Simulation summary

r²SCAN+rVV10 gives trimethyl(pyrrolidino)silane adsorbed on bare Ru(0001) (coverage 0.99 per nm², intact) a shortest bond from adsorbate N to surface Ru of 2.41 Å, a largest change in Si-N bond length on adsorption of 0.082 Å, a largest change in C-N bond length on adsorption of 0.043 Å and a largest change in C-H bond length on adsorption of 0.017 Å.